First-principles data

We ran hybrid DFT (HSE06) on the C<sub>Si</sub>–C<sub>i</sub> center in 4H-silicon carbide (in its lowest form at each charge) (remark: not checked against measurements) and found that its change in formation energy at a hydrostatic volume change of -1.5% (charge +1, Fermi level at the valence band top) is 10 meV, its change in formation energy at a hydrostatic volume change of +1.5% (charge +1, Fermi level at the valence band top) is -10 meV, its change in formation energy at -2% biaxial strain in the (001) plane (charge +1, Fermi level at the valence band top) is 61 meV, its change in formation energy at +2% biaxial strain in the (001) plane (charge +1, Fermi level at the valence band top) is 70 meV, its change in formation energy at -1% strain under uniaxial stress along [100] in the most favourable orientation (charge +1, Fermi level at the valence band top) is -73 meV and its change in formation energy at +1% strain under uniaxial stress along [100] in the most favourable orientation (charge +1, Fermi level at the valence band top) is -38 meV.

When Re on Ga's site in wurtzite GaN (space group P63mc) (charge +1, spin 1/2, about Cs symmetry, nucleus: Ga with 4 N at 1.93 to 1.98 Å, 3.28 Å from the atom with the most spin, mean of 2 alike) is calculated with r2SCAN on HSE06 geometries, the quadrupole coupling eQVzz/h of ⁶⁹Ga is 11.5 MHz and the net spin on the atom (in its Voronoi cell) is 0.007 electrons.